## double perovskite Ba2NaOsO6
r²SCAN results
formation energy: -2.21 eV/atom